[DFT-PBEsol] Al4TeSe5 (space group C2): ρ = 4.897 g/cc, mean nearest-neighbor separation = 2.527 Å, lattice constant a = 11.28 Å, lattice constant b = 6.478 Å, lattice constant c = 7.050 Å, lattice angle β of the conventional cell = 123.9 deg
[DFT-r2SCAN] NaFeCr2O8 (space group C2/m, no. 12): formation energy from the elements = -1.8 eV/atom
[SevenNet-0 (machine-learned potential)] VMnFeGa (space group P4222): formation energy from the elements = -0.3 eV/atom
[B3LYP] Pb4SnS3Se2 (space group I4/mmm): calculated minimum direct band gap = 1.053 eV
[OFR2] C2H10N2OTe3W (space group P21/c, no. 14): reciprocal of the direction-averaged inverse hole effective mass = 1.270 m_0
[DFT-PBEsol] Rh4Co5Ni (space group P-6m2): density of states within about 0.2 eV of the Fermi energy = 1.275 states/eV per atom, spin polarization ratio near the Fermi energy = -11.81 %, maximum site-projected spin moment = 1.738 Bohr magnetons
[PET-OMAD-S (machine-learned potential)] ScHf2N3 (space group P-3m1, no. 164): C44 = 190.0 GPa, ν (Hill average) = 0.210, vL (polycrystal) = 6.486 km/s, S-wave velocity of the polycrystalline material = 3.930 km/s, elastic-constant Debye temperature TD = 576.6 K
[PET-MAD-S 1.6+D3(BJ) (machine-learned potential)] Ba3As2S8 (space group P-3m1, no. 164), (0001) biaxial strain, ε = +0.75%: E_strain = 0.744 meV/atom, ⟨σ∥⟩ (tension positive) = 0.574 GPa
[PET-MAD-S 1.6 (machine-learned potential)] NbNiGe (space group Pnma, no. 62), (001) biaxial strain, ε = -1%: E_strain = 2.591 meV/atom, ⟨σ∥⟩ (tension positive) = -2.987 GPa
[mBEEF] V4CrCo3 (space group P4/mmm, no. 123): net magnetization = 0.7 μB per atom
[PET-OMAD-S (machine-learned potential)] Zr2B3 (space group Cmcm, no. 63), +1% [001] uniaxial strain: E_strain = 1.323 meV/atom, uniaxial stress σ (positive in tension) = 3.859 GPa
[DFT-r2SCAN] Co6Al5Si (space group Cmmm, no. 65): density of states within about 0.4 eV of the Fermi energy = 0.390 states/eV per atom, spin polarization ratio near the Fermi energy = 54.08 %, maximum site-projected spin moment = 0.475 Bohr magnetons
[HSE06+D3] C6H10S2 (space group P21/c, no. 14), (001)-plane biaxial strain: +1.5%, cell clamped out of plane: electron effective mass = 0.88 m_0
[DFT-r2SCAN] SrTiB4 (space group P6/mmm, no. 191): V/N = 11 Å³/atom
[r2SCAN+rVV10] Ti2VMoSe8 (space group Cm, no. 8): net magnetization = 0.1 μB per atom
[rMS-RPBEl] SrNbS3 (space group Pm-3m): density of states within about 0.2 eV of the Fermi energy = 0.282 states/eV per atom
[DFT (LDA)] ordered MgTe0.375Se0.625 (space group Cm, no. 8) (remark: doubtful: it includes the strain energy of another functional's geometry): formation energy from the elements = -1.0 eV/atom
[SCAN] Pt5Al6 (space group Immm, no. 71) (remark: doubtful: it includes the strain energy of another functional's geometry): formation energy from the elements = -1.2 eV/atom
[MACE-MPA-0 (machine-learned potential)] OsSb6O12 (space group R-3, no. 148) (remark: doubtful: it includes the strain energy of another functional's geometry): formation energy from the elements = -1.3 eV/atom
[DFT-r2SCAN] BF2 (space group P42/mnm, no. 136) (remark: doubtful: it includes the strain energy of another functional's geometry): total-energy difference E − E_P21/c = 1296 meV/atom
[SOGGA] Cs2MgGe (space group Cmcm, no. 63): formation energy from the elements = -0.1 eV/atom
[DFT-HSE06] Cs2FeBrF6 (space group I4/mmm, no. 139), in the ferromagnetic phase: maximum site-projected spin moment = 4.317 Bohr magnetons
[DFT (LDA)] K4ThO4 (space group C2/m, no. 12): electron effective mass = 0.62 m_0
[PET-OMat-S (machine-learned potential)] Mg3RhO6 (space group R-3): lowest zone-center optical phonon frequency (negative if imaginary) = 123.5 cm⁻¹